{"compound": "Pd2SnRuTe6", "space_group": "No. 11", "method": "r2SCAN+rVV10", "net spin moment [μ_B/atom]": 0.0}
{"compound": "KBi2ScTiOs2O12", "space_group": "No. 1", "method": "HSE06", "net spin moment [μ_B/atom]": 0.0}
{"compound": "CaGe2Bi2", "space_group": "No. 11", "method": "r²SCAN", "net spin moment [μ_B/atom]": 0.0}
{"compound": "Fe6O8(OH)2·H2O", "space_group": "No. 5", "method": "r2SCAN+U+rVV10", "net spin moment [μ_B/atom]": 0.0}
{"compound": "Co(H2PO2)Cl·H2O", "space_group": "No. 61", "method": "r2SCAN+U+rVV10", "net spin moment [μ_B/atom]": 0.0}
{"compound": "Cu5(BO3)Se", "space_group": "No. 12", "method": "r2SCAN+rVV10", "net spin moment [μ_B/atom]": 0.0}
{"compound": "Re2MnB2", "space_group": "No. 164", "method": "r²SCAN", "net spin moment [μ_B/atom]": 0.0}
{"compound": "LaF3", "space_group": "Fm-3m", "method": "r²SCAN", "net spin moment [μ_B/atom]": 0.0}